Relaxed structures from a DFT study of these cases:
- an N vacancy with added 2 H near the interface of Si3N4 on the polar faces of GaN
- an N vacancy near the interface of Si3N4 on the polar faces of GaN

They can include metastable forms and reference structures, such as a clean host or a free molecule. Learned potentials proposed many of the starting structures, and made any amorphous part.

A periodic cell (Ga75H23N145Si50, charge +1), relaxed in r2SCAN:
293
Lattice="11.4786 0 0 -0.4415 11.4701 0 -0.2932 -0.2245 23.9293" pbc="T T T"
H 7.191 10.29 0.021
N 10.182 1.199 0.456
N 9.172 4.354 0.702
N -0.028 6.511 0.721
N 1.695 0.393 0.843
N 6.999 1.932 0.791
N 3.863 2.696 0.839
N 6.122 4.959 0.766
N 10.539 9.58 0.805
N 4.323 11.062 0.773
N 0.765 3.516 0.859
N 3.038 5.754 0.864
N 8.295 7.322 0.926
N 5.255 8.053 0.89
N 2.154 8.815 0.885
N 7.422 10.373 1.004
Ga 8.741 2.454 1.257
Ga 9.238 10.935 1.313
Ga 3.382 0.873 1.44
Ga 0.416 1.635 1.375
Ga 5.706 3.144 1.414
Ga 4.735 6.239 1.416
Ga 1.765 6.988 1.424
Ga 10.109 7.803 1.412
Ga 0.834 10.151 1.402
Ga 6.54 0.246 1.462
Ga 2.586 4.055 1.469
Ga 10.927 4.777 1.496
Ga 7.839 5.529 1.466
Ga 3.911 9.316 1.491
Ga 6.992 8.587 1.552
N 0.354 1.714 3.346
N 8.789 2.48 3.272
N 9.213 10.915 3.293
N 6.528 0.177 3.406
N 3.47 0.928 3.395
N 5.653 3.241 3.369
N 2.564 3.98 3.411
N 10.953 4.786 3.395
N 7.867 5.527 3.383
N 4.802 6.297 3.381
N 1.681 7.061 3.388
N 10.088 7.823 3.351
N 3.9 9.346 3.41
N 0.803 10.101 3.373
N 6.992 8.591 3.456
Ga 1.68 0.427 3.984
Ga 10.085 1.213 3.986
Ga 7.007 1.976 3.959
Ga 3.897 2.713 4.02
Ga 0.802 3.477 4.015
Ga 9.19 4.239 4.001
Ga 6.091 5.013 4.015
Ga 3.018 5.781 3.994
Ga -0.068 6.571 4.035
Ga 8.331 7.313 4.027
Ga 5.218 8.065 4.048
Ga 2.113 8.842 4.022
Ga 10.519 9.63 3.984
Ga 7.45 10.404 3.999
Ga 4.336 11.138 4.048
N 10.08 1.215 5.947
N 6.995 1.979 5.926
N 9.195 4.266 5.944
N 10.512 9.639 5.938
N 7.442 10.403 5.949
N 1.676 0.447 5.957
N 3.89 2.734 5.972
N 0.798 3.5 5.963
N 6.099 5.027 5.955
N 3.01 5.794 5.952
N -0.084 6.571 5.975
N 8.323 7.334 5.962
N 5.212 8.085 5.981
N 2.116 8.864 5.967
N 4.33 11.15 5.992
Ga 6.549 0.2 6.578
Ga 3.433 0.957 6.602
Ga 0.364 1.722 6.609
Ga 8.751 2.483 6.575
Ga 5.662 3.24 6.574
Ga 2.564 4.016 6.593
Ga 10.962 4.778 6.591
Ga 7.865 5.545 6.563
Ga 4.771 6.294 6.592
Ga 1.696 7.075 6.586
Ga 10.083 7.87 6.596
Ga 6.986 8.617 6.566
Ga 3.88 9.359 6.592
Ga 0.794 10.14 6.604
Ga 9.202 10.906 6.598
N 6.534 0.199 8.542
N 8.744 2.504 8.522
N 5.651 3.249 8.527
N 10.97 4.793 8.543
N 7.857 5.57 8.497
N 4.769 6.296 8.538
N 1.696 7.089 8.526
N 10.083 7.909 8.544
N 6.973 8.631 8.507
N 3.873 9.354 8.532
N 3.427 0.97 8.567
N 0.368 1.736 8.581
N 2.558 4.027 8.551
N 0.796 10.147 8.573
N 9.198 10.921 8.555
Ga 9.179 4.306 9.117
Ga 6.107 5.03 9.146
Ga -0.078 6.609 9.124
Ga 8.307 7.36 9.108
Ga 5.215 8.087 9.128
Ga 4.308 11.134 9.12
Ga 1.67 0.444 9.231
Ga 10.066 1.24 9.177
Ga 6.981 1.991 9.151
Ga 3.884 2.765 9.169
Ga 0.813 3.521 9.225
Ga 2.996 5.811 9.185
Ga 2.114 8.859 9.195
Ga 7.432 10.398 9.159
Ga 10.522 9.685 9.26
N 9.161 4.357 11.04
N -0.092 6.657 11.044
N 8.303 7.396 11.023
N 10.048 1.278 11.114
N 6.979 1.985 11.111
N 3.88 2.77 11.143
N 6.109 5.01 11.1
N 2.988 5.821 11.131
N 5.218 8.069 11.066
N 2.122 8.843 11.145
N 7.418 10.407 11.123
N 4.263 11.097 11.075
N 1.681 0.439 11.234
N 0.807 3.546 11.225
N 10.526 9.767 11.283
Ga 6.479 0.18 11.626
Ga 3.459 0.969 11.629
Ga 10.925 4.884 11.62
Ga 8.748 2.584 11.692
Ga 5.663 3.24 11.735
Ga 7.841 5.645 11.707
Ga 4.774 6.281 11.706
Ga 10.046 7.926 11.699
Ga 6.966 8.612 11.693
Ga 3.896 9.288 11.73
Ga 0.325 1.738 11.831
Ga 1.647 7.066 11.791
Ga 9.112 11.035 11.839
Ga 2.581 4.076 11.89
Ga 0.893 10.103 11.966
H 3.817 1.185 13.436
H 0.219 1.529 13.375
N 6.108 0.075 13.459
N 10.731 5.221 13.538
N 8.857 2.98 13.555
N 8.026 5.816 13.627
N 4.989 6.151 13.611
N 9.931 7.867 13.595
N 6.928 8.351 13.595
N 1.361 7.14 13.718
N 4.002 8.725 13.728
N 9.003 0.085 13.816
N 5.528 3.105 13.795
N 2.972 4.271 13.751
N 1.496 9.833 13.868
H -0.063 4.576 13.958
H 6.509 3.218 14.073
Si 9.089 4.607 14.074
Si 8.338 7.462 14.145
H 4.198 9.65 14.139
Si -0.283 6.865 14.186
Si 5.441 7.672 14.217
Si 5.156 1.263 14.276
Si 4.575 4.66 14.309
H 0.413 2.71 14.374
Si 2.332 8.374 14.443
H 9.29 11.062 14.427
Si 6.962 11.212 14.5
Si 8.858 1.737 14.714
N 0.547 3.432 15.089
Si 2.17 3.917 15.199
Si 0.704 10.492 15.169
N 7.313 1.352 15.374
N 1.543 0.653 15.55
N 10.472 10.793 15.535
N 9.188 4.365 15.746
N 4.698 0.54 15.822
N 3.293 2.702 15.797
N 10.126 1.905 15.882
N 11.015 6.774 15.905
N 5.599 7.824 15.919
N 8.378 7.877 15.853
N 6.742 10.397 15.954
Si 10.62 3.515 16.137
N 4.747 4.777 16.051
Si -0.087 0.854 16.242
N 2.775 8.113 16.173
Si 3.03 1.121 16.261
H 9.046 5.168 16.343
N 2.012 5.272 16.315
Si 6.975 8.758 16.431
N 0.795 9.567 16.615
Si 6.452 0.551 16.666
Si 9.741 7.577 16.844
Si 4.51 3.271 16.87
Si 0.53 5.796 16.989
Si 4.295 8.008 17
Si 10.798 10.198 17.141
Si 3.488 5.357 17.179
N 5.763 2.214 17.544
Si 1.664 8.477 17.535
H 6.598 2.805 17.632
N -0.317 4.263 17.551
H 4.575 9.232 17.748
N -0.166 0.302 17.925
N 2.644 1.3 17.92
H 6.988 6.064 17.85
N 10.048 8.951 17.914
N 9.558 6.435 18.089
N 4.022 6.664 18.108
N 7.09 8.874 18.142
N 3.548 3.944 18.156
N 0.792 7.052 18.227
N 7.126 0.352 18.283
H 2.18 0.528 18.383
H 2.879 10.201 18.37
Si 8.098 6.032 18.824
N 2.343 9.459 18.812
Si 2.752 2.674 18.949
Si 7.466 10.423 18.901
Si 10.225 3.987 19.038
N 9.833 2.3 19.146
Si 5.953 1.278 19.247
Si 10.864 6.681 19.246
H 8.825 2.275 19.265
Si 10.461 0.712 19.414
N 8.498 4.481 19.421
N 9.057 10.718 19.555
Si 6.596 8.168 19.683
Si 10.155 9.32 19.65
Si 4.312 6.336 19.827
N 5.092 -0.104 19.929
N -0.257 5.153 19.928
N 3.996 2.204 20.032
N 1.444 3.043 20.032
N 5.464 4.942 20.149
N 7.633 6.936 20.226
N 4.979 7.951 20.238
N 6.491 2.559 20.306
N 10.123 7.758 20.335
N 6.747 9.777 20.334
Si 1.827 9.909 20.433
N 2.218 0.277 20.523
Si 7.179 4.125 20.455
N 0.069 9.884 20.478
N 2.63 5.944 20.57
Si 4.95 3.383 20.727
Si 1.242 4.693 20.689
Si 3.847 0.644 20.81
Si 4.918 9.752 20.82
Si 1.927 7.48 21.03
H -0.215 10.736 20.977
Si 1.229 1.552 21.087
N 11.08 0.913 21.156
Si 8.852 7.374 21.45
N 3.297 9.941 21.614
Si 7.389 10.091 21.93
N 8.432 0.29 22.146
H 0.192 8.297 22.076
N 7.37 4.319 22.193
N 0.686 7.413 22.218
N 8.377 8.762 22.291
N 4.534 3.632 22.378
N 0.752 4.805 22.374
N 9.567 5.975 22.392
N 5.651 10.14 22.431
N 4.175 0.942 22.472
Si 9.873 1.231 22.51
N 10.142 3.005 22.525
H 7.645 0.793 22.574
N 1.731 2.28 22.571
H 5.489 6.117 22.571
Si 8.972 4.351 22.864
Si -0.23 6.134 22.889
Si 3.477 2.387 23.05
Si 5.786 4.72 22.952
Si 4.153 10.828 22.959
Si 0.407 3.306 23.066
H 10.145 9.325 23.714
H 7.98 7.234 23.842
H 5.005 7.881 23.801
H 1.874 8.563 23.795

A periodic cell (Ga75H23N145Si50, charge +2, net moment 1 μB), relaxed in r2SCAN:
293
Lattice="11.4786 0 0 -0.4415 11.4701 0 -0.2932 -0.2245 23.9293" pbc="T T T"
H 7.183 10.341 0.035
N 10.18 1.229 0.461
N 9.17 4.385 0.708
N -0.015 6.544 0.697
N 1.703 0.423 0.835
N 7.002 1.958 0.799
N 6.122 4.988 0.765
N 10.547 9.611 0.803
N 4.342 11.109 0.836
N 3.86 2.732 0.853
N 0.765 3.55 0.859
N 3.037 5.781 0.862
N 8.3 7.35 0.924
N 5.256 8.081 0.896
N 2.164 8.847 0.891
N 7.428 10.404 1.014
Ga 8.74 2.488 1.272
Ga 9.245 10.958 1.319
Ga 0.421 1.664 1.375
Ga 5.709 3.173 1.423
Ga 4.733 6.268 1.418
Ga 1.769 7.021 1.422
Ga 10.119 7.829 1.402
Ga 0.842 10.179 1.403
Ga 6.559 0.281 1.503
Ga 3.381 0.911 1.465
Ga 2.584 4.089 1.481
Ga 10.93 4.817 1.49
Ga 7.839 5.559 1.47
Ga 3.916 9.341 1.507
Ga 6.994 8.613 1.551
N 0.355 1.733 3.344
N 8.791 2.499 3.28
N 10.092 7.842 3.345
N 9.217 10.933 3.297
N 6.537 0.199 3.434
N 3.47 0.95 3.411
N 5.655 3.259 3.375
N 2.564 4.001 3.418
N 10.954 4.808 3.391
N 7.867 5.546 3.385
N 4.803 6.315 3.384
N 1.682 7.081 3.388
N 3.904 9.366 3.423
N 0.807 10.123 3.374
N 6.996 8.609 3.456
Ga 1.678 0.447 3.99
Ga 10.088 1.231 3.989
Ga 7.011 2 3.975
Ga 3.899 2.736 4.027
Ga 0.8 3.497 4.013
Ga 9.193 4.26 4.001
Ga 6.093 5.032 4.018
Ga 3.018 5.802 3.996
Ga -0.066 6.59 4.034
Ga 8.335 7.331 4.024
Ga 2.115 8.861 4.024
Ga 10.523 9.646 3.981
Ga 7.458 10.419 4.007
Ga 5.223 8.082 4.05
Ga 4.338 11.157 4.057
N 6.997 1.991 5.939
N 9.195 4.275 5.946
N 10.513 9.647 5.937
N 1.675 0.458 5.961
N 10.081 1.224 5.953
N 3.892 2.745 5.978
N 0.797 3.508 5.963
N 6.103 5.035 5.958
N 3.01 5.803 5.955
N -0.085 6.579 5.977
N 8.324 7.34 5.961
N 5.216 8.094 5.983
N 2.116 8.873 5.971
N 7.446 10.41 5.957
N 4.331 11.16 6.001
Ga 6.553 0.208 6.578
Ga 3.433 0.967 6.601
Ga 0.364 1.731 6.611
Ga 8.754 2.493 6.58
Ga 5.663 3.25 6.579
Ga 2.562 4.023 6.588
Ga 10.961 4.783 6.587
Ga 7.867 5.553 6.564
Ga 4.773 6.301 6.586
Ga 1.695 7.083 6.582
Ga 10.081 7.878 6.591
Ga 6.989 8.623 6.564
Ga 3.883 9.366 6.588
Ga 0.793 10.149 6.598
Ga 9.204 10.914 6.598
N 6.539 0.199 8.545
N 8.746 2.504 8.531
N 5.652 3.247 8.534
N 2.555 4.02 8.549
N 10.966 4.785 8.543
N 7.859 5.567 8.505
N 4.773 6.292 8.533
N 1.691 7.086 8.528
N 10.076 7.908 8.542
N 6.976 8.628 8.507
N 3.876 9.353 8.532
N 3.426 0.969 8.568
N 0.367 1.734 8.588
N 0.792 10.15 8.57
N 9.199 10.919 8.56
Ga 9.179 4.303 9.125
Ga 6.108 5.028 9.146
Ga -0.091 6.6 9.101
Ga 8.304 7.357 9.11
Ga 5.22 8.081 9.114
Ga 4.311 11.137 9.106
Ga 1.671 0.442 9.227
Ga 10.066 1.237 9.177
Ga 6.983 1.989 9.152
Ga 3.883 2.763 9.164
Ga 0.81 3.518 9.222
Ga 3.002 5.802 9.162
Ga 2.111 8.864 9.174
Ga 7.433 10.393 9.154
Ga 10.521 9.68 9.25
N -0.121 6.637 11.024
N 8.294 7.382 11.034
N 10.047 1.262 11.121
N 6.982 1.975 11.118
N 3.879 2.76 11.142
N 9.161 4.344 11.062
N 6.107 5 11.106
N 2.994 5.8 11.11
N 5.224 8.053 11.055
N 2.115 8.843 11.132
N 7.42 10.39 11.125
N 4.268 11.095 11.063
N 1.684 0.425 11.241
N 0.801 3.533 11.236
N 10.525 9.747 11.286
Ga 6.483 0.167 11.618
Ga 3.464 0.961 11.625
Ga 10.924 4.871 11.625
Ga 8.75 2.567 11.695
Ga 5.661 3.228 11.731
Ga 7.835 5.632 11.712
Ga 4.772 6.271 11.699
Ga 1.636 7.042 11.688
Ga 10.034 7.913 11.69
Ga 6.961 8.6 11.7
Ga 3.904 9.286 11.671
Ga 0.326 1.719 11.831
Ga 9.114 11.013 11.823
Ga 2.58 4.061 11.879
Ga 0.882 10.094 11.962
H 3.847 1.159 13.438
H 0.219 1.469 13.373
N 6.121 0.037 13.453
N 8.886 2.943 13.573
N 10.737 5.215 13.581
N 8.024 5.792 13.646
N 4.968 6.143 13.617
N 1.35 7.093 13.594
N 9.921 7.846 13.606
N 6.921 8.334 13.62
N 2.963 4.232 13.748
N 4.007 8.719 13.664
N 9.018 0.022 13.836
N 5.533 3.093 13.795
N 1.473 9.764 13.905
H -0.052 4.56 13.979
H 6.511 3.221 14.074
Si 9.089 4.581 14.079
Si -0.261 6.87 14.129
H 4.169 9.646 14.084
Si 8.328 7.441 14.162
Si 5.417 7.668 14.219
Si 5.189 1.24 14.28
H 0.385 2.62 14.345
Si 4.563 4.64 14.302
Si 2.354 8.296 14.28
H 9.281 10.978 14.421
Si 6.957 11.16 14.503
Si 8.856 1.674 14.707
N 0.531 3.331 15.073
Si 2.165 3.81 15.176
Si 0.793 10.431 15.265
N 7.3 1.322 15.361
N 1.569 0.602 15.595
N 9.23 4.343 15.745
N 10.567 10.65 15.671
N 4.725 0.495 15.823
N 3.307 2.639 15.791
N 10.112 1.788 15.893
N 5.496 7.884 15.934
N 8.365 7.867 15.883
N 4.73 4.747 16.042
N -0.24 6.972 15.951
N 2.667 7.835 15.954
N 6.753 10.382 15.975
Si 10.599 3.395 16.112
Si -0.073 0.772 16.281
Si 3.074 1.061 16.282
N 1.97 5.115 16.332
H 9.066 5.097 16.397
Si 6.924 8.745 16.453
Si 6.451 0.527 16.677
N 1.036 9.591 16.843
Si 4.52 3.233 16.859
Si 9.715 7.637 16.91
Si 1.173 7.92 16.861
Si 4.11 7.975 16.951
Si 0.508 5.522 17.074
Si 3.468 5.299 17.168
Si -0.515 10.183 17.303
N 5.767 2.186 17.545
N -0.379 4.105 17.56
H 6.599 2.776 17.657
H 4.116 9.239 17.719
H 6.969 6.068 17.84
N 2.724 1.243 17.943
N -0.106 0.305 18.009
N 10.177 8.924 18.017
N 3.565 3.899 18.149
N 9.551 6.411 18.058
N 3.96 6.638 18.073
N 0.791 6.823 18.189
N 7.056 8.865 18.157
N 7.094 0.323 18.311
H 2.367 0.435 18.435
Si 8.079 6.03 18.814
Si 2.77 2.637 18.946
Si 7.449 10.405 18.93
Si 10.153 3.923 19.071
N 9.743 2.247 19.153
Si 10.867 6.627 19.241
Si 5.917 1.253 19.273
H 8.743 2.209 19.327
N 8.466 4.471 19.4
H 2.795 8.594 19.4
Si 10.435 0.704 19.457
N 9.056 10.69 19.58
Si 6.564 8.161 19.702
Si 4.288 6.277 19.794
Si 10.181 9.314 19.802
N -0.302 5.085 19.911
N 5.047 -0.142 19.979
N 4.006 2.184 20.046
N 1.444 3.026 20
N 1.971 8.603 19.993
N 5.473 4.923 20.119
N 7.633 6.94 20.216
N 4.935 7.94 20.217
N 6.484 2.54 20.32
N 10.149 7.711 20.34
N 6.716 9.766 20.36
Si 7.165 4.114 20.457
N 2.637 5.835 20.48
N 2.19 0.314 20.567
Si 1.242 4.689 20.646
Si 4.947 3.382 20.739
Si 1.682 10.08 20.842
Si 3.844 0.656 20.865
Si 4.885 9.75 20.889
N -0.06 9.928 20.868
Si 1.192 1.619 21.093
N 11.051 0.975 21.17
Si 2.22 7.366 21.267
H -0.423 10.802 21.27
Si 8.856 7.361 21.455
N 3.236 9.996 21.802
H 0.204 8.277 21.895
Si 7.388 10.099 21.942
N 8.424 0.304 22.154
N 7.371 4.337 22.187
N 0.726 7.438 22.16
N 0.759 4.827 22.342
N 8.397 8.775 22.261
N 4.53 3.665 22.379
N 9.577 5.992 22.392
N 4.188 0.989 22.507
Si 9.85 1.271 22.541
N 10.135 3.04 22.533
N 5.643 10.156 22.465
H 7.631 0.8 22.582
N 1.727 2.317 22.57
H 5.497 6.142 22.555
Si 8.973 4.38 22.873
Si -0.196 6.181 22.857
Si 5.788 4.749 22.954
Si 4.171 10.885 23.043
Si 3.473 2.432 23.069
Si 0.405 3.349 23.071
H 10.176 9.356 23.71
H 7.98 7.25 23.84
H 4.98 7.904 23.805
H 1.897 8.582 23.8

A periodic cell (Ga75H23N145Si50, charge +1), relaxed in r2SCAN:
293
Lattice="11.4786 0 0 -0.4415 11.4701 0 -0.2932 -0.2245 23.9293" pbc="T T T"
H 7.172 10.341 0.033
N 10.175 1.225 0.463
N 9.162 4.377 0.712
N -0.032 6.528 0.711
N 1.698 0.417 0.848
N 6.996 1.954 0.811
N 6.114 4.985 0.764
N 10.54 9.604 0.805
N 4.341 11.101 0.832
N 3.854 2.731 0.856
N 0.757 3.54 0.861
N 3.023 5.766 0.897
N 8.293 7.344 0.926
N 5.246 8.073 0.892
N 2.156 8.84 0.898
N 7.422 10.399 1.014
Ga 8.738 2.484 1.264
Ga 9.24 10.952 1.309
Ga 0.414 1.66 1.371
Ga 5.701 3.173 1.416
Ga 4.723 6.263 1.408
Ga 1.753 7.014 1.414
Ga 10.115 7.819 1.397
Ga 0.838 10.168 1.394
Ga 6.554 0.274 1.503
Ga 3.381 0.906 1.453
Ga 2.57 4.073 1.487
Ga 10.923 4.809 1.49
Ga 7.83 5.552 1.466
Ga 6.982 8.606 1.535
Ga 3.908 9.331 1.497
N 0.349 1.728 3.347
N 8.787 2.494 3.283
N 10.085 7.837 3.347
N 9.212 10.928 3.296
N 6.532 0.194 3.437
N 3.468 0.945 3.409
N 5.65 3.256 3.376
N 2.557 3.99 3.429
N 10.949 4.8 3.397
N 7.862 5.541 3.386
N 4.799 6.31 3.386
N 1.674 7.076 3.393
N 6.989 8.605 3.449
N 3.899 9.362 3.422
N 0.802 10.118 3.374
Ga 1.675 0.442 3.981
Ga 10.082 1.225 3.986
Ga 7.007 1.996 3.968
Ga 3.895 2.728 4.025
Ga 0.792 3.49 4.015
Ga 9.187 4.255 3.999
Ga 6.088 5.029 4.014
Ga 3.012 5.797 3.985
Ga -0.072 6.585 4.03
Ga 8.328 7.328 4.017
Ga 5.217 8.078 4.043
Ga 2.11 8.855 4.018
Ga 10.519 9.641 3.975
Ga 7.454 10.412 4
Ga 4.333 11.151 4.052
N 6.994 1.988 5.938
N 9.191 4.272 5.947
N 10.51 9.644 5.936
N 1.673 0.455 5.959
N 10.077 1.221 5.954
N 3.89 2.741 5.98
N 0.792 3.504 5.968
N 6.099 5.032 5.959
N 3.006 5.8 5.953
N -0.09 6.576 5.979
N 8.32 7.338 5.959
N 5.212 8.091 5.981
N 2.113 8.871 5.971
N 7.443 10.407 5.955
N 4.328 11.157 6.001
Ga 6.55 0.205 6.574
Ga 3.43 0.963 6.598
Ga 0.362 1.726 6.61
Ga 8.751 2.49 6.578
Ga 5.66 3.247 6.577
Ga 2.56 4.02 6.585
Ga 10.957 4.78 6.585
Ga 7.863 5.551 6.561
Ga 4.769 6.298 6.581
Ga 1.692 7.08 6.577
Ga 10.077 7.876 6.587
Ga 6.986 8.62 6.56
Ga 3.88 9.363 6.585
Ga 0.79 10.147 6.594
Ga 9.201 10.91 6.595
N 6.537 0.198 8.543
N 8.745 2.503 8.53
N 5.65 3.247 8.534
N 2.553 4.019 8.549
N 10.964 4.784 8.543
N 7.857 5.567 8.504
N 4.772 6.291 8.531
N 1.69 7.085 8.526
N 10.074 7.908 8.541
N 6.975 8.627 8.505
N 3.875 9.352 8.53
N 3.424 0.968 8.567
N 0.367 1.732 8.588
N 0.79 10.149 8.569
N 9.197 10.918 8.559
Ga 9.178 4.302 9.124
Ga 6.106 5.028 9.145
Ga -0.091 6.6 9.1
Ga 8.303 7.356 9.108
Ga 5.218 8.081 9.113
Ga 4.31 11.136 9.106
Ga 1.671 0.44 9.229
Ga 10.064 1.235 9.177
Ga 6.981 1.988 9.15
Ga 3.882 2.762 9.165
Ga 0.81 3.517 9.222
Ga 3.001 5.802 9.162
Ga 2.11 8.863 9.173
Ga 7.432 10.392 9.153
Ga 10.521 9.68 9.25
N -0.119 6.638 11.022
N 8.295 7.383 11.031
N 10.047 1.263 11.119
N 6.982 1.977 11.116
N 3.879 2.761 11.141
N 9.162 4.346 11.059
N 6.108 5.002 11.104
N 2.994 5.801 11.109
N 5.224 8.055 11.054
N 2.117 8.844 11.13
N 7.42 10.391 11.124
N 4.268 11.096 11.062
N 1.686 0.425 11.241
N 0.802 3.535 11.235
N 10.526 9.748 11.286
Ga 6.484 0.169 11.617
Ga 3.466 0.962 11.634
Ga 10.926 4.873 11.628
Ga 8.75 2.57 11.695
Ga 5.661 3.23 11.734
Ga 7.836 5.633 11.714
Ga 4.772 6.273 11.702
Ga 1.637 7.044 11.691
Ga 10.036 7.913 11.691
Ga 6.962 8.6 11.701
Ga 3.905 9.287 11.676
Ga 0.326 1.72 11.831
Ga 9.114 11.015 11.828
Ga 2.58 4.064 11.883
Ga 0.884 10.094 11.967
N 6.123 0.043 13.449
H 3.851 1.16 13.431
H 0.218 1.474 13.372
N 8.888 2.949 13.569
N 10.742 5.218 13.58
N 8.028 5.794 13.644
N 4.97 6.147 13.616
N 1.353 7.098 13.594
N 9.925 7.846 13.603
N 6.924 8.332 13.617
N 2.961 4.241 13.749
N 4.01 8.723 13.665
N 9.021 0.027 13.833
N 5.533 3.098 13.791
N 1.475 9.768 13.902
H -0.049 4.563 13.983
H 6.511 3.227 14.072
Si 9.094 4.585 14.081
Si -0.256 6.875 14.137
H 4.171 9.649 14.089
Si 8.332 7.444 14.166
Si 5.421 7.671 14.225
Si 5.195 1.245 14.284
Si 4.56 4.647 14.308
Si 2.357 8.299 14.289
H 0.39 2.627 14.351
H 9.284 10.985 14.423
Si 6.959 11.168 14.503
Si 8.858 1.681 14.706
N 0.534 3.34 15.075
Si 2.169 3.817 15.184
Si 0.794 10.436 15.263
N 7.301 1.329 15.354
N 1.571 0.608 15.584
N 9.232 4.347 15.745
N 10.568 10.657 15.664
N 4.726 0.497 15.816
N 3.312 2.639 15.781
N 10.117 1.795 15.886
N 5.502 7.886 15.936
N 8.372 7.867 15.881
N 4.729 4.75 16.042
N -0.235 6.977 15.951
N 2.673 7.843 15.957
N 6.757 10.387 15.968
Si 10.603 3.402 16.119
Si -0.069 0.778 16.279
Si 3.075 1.064 16.281
N 1.977 5.118 16.34
H 9.066 5.1 16.401
Si 6.932 8.752 16.453
Si 6.455 0.541 16.683
N 1.037 9.6 16.835
Si 4.521 3.233 16.855
Si 9.722 7.637 16.915
Si 1.184 7.929 16.876
Si 4.117 7.973 16.966
Si 0.515 5.528 17.085
Si 3.473 5.297 17.19
Si -0.513 10.191 17.301
N 5.774 2.191 17.529
N -0.375 4.111 17.563
H 6.601 2.783 17.655
H 4.128 9.246 17.712
H 6.988 6.074 17.839
N 2.731 1.241 17.938
N -0.104 0.315 18
N 10.178 8.931 18.009
N 3.575 3.884 18.147
N 9.567 6.415 18.064
N 3.965 6.639 18.081
N 0.798 6.832 18.189
N 7.074 8.879 18.15
N 7.098 0.338 18.307
H 2.4 0.427 18.44
Si 8.093 6.036 18.82
Si 7.453 10.421 18.926
Si 2.786 2.625 18.962
N 9.749 2.257 19.149
Si 10.162 3.935 19.085
Si 5.898 1.266 19.281
H 8.75 2.22 19.331
Si 10.892 6.636 19.261
N 8.472 4.478 19.408
Si 10.441 0.713 19.455
H 2.837 8.549 19.516
N 9.06 10.703 19.567
Si 6.572 8.167 19.69
Si 4.25 6.291 19.831
Si 10.176 9.319 19.795
N -0.291 5.09 19.919
N 5.068 -0.14 19.96
N 4.03 2.151 20.045
N 1.457 3.029 20.002
N 5.475 4.928 20.13
N 1.976 8.565 20.052
N 7.635 6.946 20.216
N 4.949 7.962 20.191
N 6.491 2.549 20.317
N 10.14 7.719 20.336
N 6.735 9.77 20.355
Si 7.156 4.127 20.455
N 2.646 5.809 20.48
N 2.176 0.316 20.553
Si 1.281 4.721 20.646
Si 4.942 3.38 20.738
N -0.073 9.943 20.839
Si 1.672 10.058 20.801
Si 3.841 0.585 20.889
Si 4.897 9.753 20.872
Si 1.2 1.626 21.085
N 11.05 0.989 21.169
H -0.425 10.82 21.238
Si 8.857 7.363 21.457
Si 2.397 7.368 21.553
N 3.267 10.116 21.735
H 0.188 8.243 21.839
Si 7.394 10.098 21.94
N 8.43 0.305 22.15
N 7.367 4.332 22.191
N 0.699 7.438 22.189
N 0.757 4.828 22.349
N 8.398 8.774 22.272
N 4.525 3.673 22.38
N 9.563 5.989 22.399
N 4.205 1.01 22.52
Si 9.852 1.276 22.53
N 10.129 3.041 22.539
N 5.658 10.162 22.462
H 7.632 0.805 22.56
N 1.726 2.313 22.575
H 5.51 6.155 22.562
Si 8.966 4.38 22.871
Si 5.784 4.757 22.944
Si -0.203 6.188 22.853
Si 4.193 10.904 23.036
Si 3.472 2.44 23.064
Si 0.406 3.353 23.066
H 10.177 9.34 23.711
H 7.979 7.24 23.84
H 4.918 7.878 23.797
H 1.911 8.542 23.806
